crystal	symmetry	functional	remark	ΔE_f [eV per atom]
cubic MgTaRuAu	F-43m	HSE06	-	-0.16
cubic TaP	Fm-3m	PET-OMat-S (machine-learned potential)	-	-0.41
DyAgCu4	F-43m	PBEsol	-	-0.22
monoclinic CaCuAuSn2	P2/c	HSE06	doubtful: it includes the strain energy of another functional's geometry	-0.41